Sc9Ni5Ge8 in Immm, r2SCAN-optimized geometry with lattice parameters a < b < c by HSE06 + Boltzmann transport with a constant mean free path (remark: the same calculation in r2SCAN missed its lab check; a component's sign depends on the scattering that is assumed; may not be converged; so anisotropic that a polycrystal's value can lie far from the mean) => low-field Hall coefficient R0 for H ∥ a at T = 295 K -2.40 ×10⁻¹⁰ m³/C, low-field ordinary Hall constant at 295 K for a field applied along the b direction (positive if hole-like) -0.735 ×10⁻¹⁰ m³/C, low-field ordinary Hall coefficient RH at 295 K for B ∥ c 2.11 ×10⁻¹⁰ m³/C, direction-averaged ordinary low-field Hall coefficient RH at 295 K (negative for electrons) -0.341 ×10⁻¹⁰ m³/C
LuCoGa5 in P4/mmm, relaxed using the r2SCAN functional by PBEsol + Boltzmann transport with a constant relaxation time (remark: the same calculation in r2SCAN missed its lab check on Hall coefficients for a constant mean free path; the mean Hall coefficient's sign depends on the scattering that is assumed) => low-field Hall coefficient R0 for H ∥ a at T = 295 K 0.815 ×10⁻¹⁰ m³/C, low-field ordinary Hall coefficient RH at 295 K for B ∥ c -2.60 ×10⁻¹⁰ m³/C, direction-averaged ordinary low-field Hall coefficient RH at 295 K (negative for electrons) -0.323 ×10⁻¹⁰ m³/C
AuIn2 in Fm-3m, relaxed using the r2SCAN functional by PBEsol + Boltzmann transport with a constant mean free path (remark: the same calculation in r2SCAN missed its lab check) => weak-field ordinary Hall coefficient at 295 K 0.333 ×10⁻¹⁰ m³/C
CaZn2 in Imma, r2SCAN-optimized geometry with lattice parameters a < b < c by LAK + Boltzmann transport with a constant mean free path (remark: the same calculation in r2SCAN missed its lab check; the mean Hall coefficient's sign depends on the scattering that is assumed) => low-field Hall coefficient R0 for H ∥ a at T = 295 K -1.77 ×10⁻¹⁰ m³/C, low-field ordinary Hall constant at 295 K for a field applied along the b direction (positive if hole-like) -1.35 ×10⁻¹⁰ m³/C, low-field ordinary Hall coefficient RH at 295 K for B ∥ c 2.17 ×10⁻¹⁰ m³/C, direction-averaged ordinary low-field Hall coefficient RH at 295 K (negative for electrons) -0.316 ×10⁻¹⁰ m³/C
ZrNiBi in F-43m, relaxed using the r2SCAN functional by HSE06 + Boltzmann transport with a constant mean free path (remark: the same calculation in r2SCAN missed its lab check) => weak-field ordinary Hall coefficient at 295 K -2.40 ×10⁻¹⁰ m³/C
C16 Zr2Rh, relaxed using the r2SCAN functional by r²SCAN with spin–orbit coupling + Boltzmann transport with a constant relaxation time (remark: the same calculation in r2SCAN missed its lab check on Hall coefficients for a constant mean free path; the lattice has imaginary phonons at 295 K in one or more functionals) => low-field Hall coefficient R0 for H ∥ a at T = 295 K 1.68 ×10⁻¹⁰ m³/C, low-field ordinary Hall coefficient RH at 295 K for B ∥ c -2.58 ×10⁻¹⁰ m³/C, direction-averaged ordinary low-field Hall coefficient RH at 295 K (negative for electrons) 0.261 ×10⁻¹⁰ m³/C
YB2C2 in P4/mbm, r2SCAN structure by r²SCAN with spin–orbit coupling + Boltzmann transport with a constant mean free path (remark: the same calculation in r2SCAN missed its lab check) => low-field Hall coefficient R0 for H ∥ a at T = 295 K -3.23 ×10⁻¹⁰ m³/C, low-field ordinary Hall coefficient RH at 295 K for B ∥ c -1.81 ×10⁻¹⁰ m³/C, direction-averaged ordinary low-field Hall coefficient RH at 295 K (negative for electrons) -2.76 ×10⁻¹⁰ m³/C
CaPtSi in Pnma, r²SCAN meta-GGA geometry, axes labelled c, a, b from longest to shortest by r²SCAN + Boltzmann transport with a constant mean free path (remark: this method missed its lab check; a component's sign depends on the scattering that is assumed; the bands' parts of the mean Hall coefficient nearly cancel, so unequal scattering could change even its sign) => low-field Hall coefficient R0 for H ∥ a at T = 295 K 3.19 ×10⁻¹⁰ m³/C, low-field ordinary Hall constant at 295 K for a field applied along the b direction (positive if hole-like) -1.46 ×10⁻¹⁰ m³/C, low-field ordinary Hall coefficient RH at 295 K for B ∥ c -1.67 ×10⁻¹⁰ m³/C, direction-averaged ordinary low-field Hall coefficient RH at 295 K (negative for electrons) 0.023 ×10⁻¹⁰ m³/C
AlB2-type LuB2, relaxed using the r2SCAN functional by HSE06 + Boltzmann transport with a constant relaxation time (remark: the same calculation in r2SCAN missed its lab check on Hall coefficients for a constant mean free path) => low-field Hall coefficient R0 for H ∥ a at T = 295 K 0.680 ×10⁻¹⁰ m³/C, low-field ordinary Hall coefficient RH at 295 K for B ∥ c -0.623 ×10⁻¹⁰ m³/C, direction-averaged ordinary low-field Hall coefficient RH at 295 K (negative for electrons) 0.245 ×10⁻¹⁰ m³/C
ZrTi2H4 in Fd-3m, relaxed using the r2SCAN functional by r²SCAN + Boltzmann transport with a constant relaxation time (remark: this method missed its lab check on Hall coefficients for a constant mean free path; its Fermi surface is small, so slight doping could change this greatly) => weak-field ordinary Hall coefficient at 295 K 21.3 ×10⁻¹⁰ m³/C
breithauptite (NiSb) in P63/mmc, relaxed using the r2SCAN functional by PBEsol + Boltzmann transport with a constant relaxation time (remark: the same calculation in r2SCAN missed its lab check on Hall coefficients for a constant mean free path; the mean Hall coefficient's sign depends on the scattering that is assumed) => low-field Hall coefficient R0 for H ∥ a at T = 295 K 0.638 ×10⁻¹⁰ m³/C, low-field ordinary Hall coefficient RH at 295 K for B ∥ c -0.867 ×10⁻¹⁰ m³/C, direction-averaged ordinary low-field Hall coefficient RH at 295 K (negative for electrons) 0.136 ×10⁻¹⁰ m³/C
beta-WB in Cmcm, r2SCAN structure, axes c < a < b by r²SCAN with spin–orbit coupling + Boltzmann transport with a constant mean free path (remark: the same calculation in r2SCAN missed its lab check) => low-field Hall coefficient R0 for H ∥ a at T = 295 K -0.499 ×10⁻¹⁰ m³/C, low-field ordinary Hall constant at 295 K for a field applied along the b direction (positive if hole-like) -0.903 ×10⁻¹⁰ m³/C, low-field ordinary Hall coefficient RH at 295 K for B ∥ c -0.975 ×10⁻¹⁰ m³/C, direction-averaged ordinary low-field Hall coefficient RH at 295 K (negative for electrons) -0.792 ×10⁻¹⁰ m³/C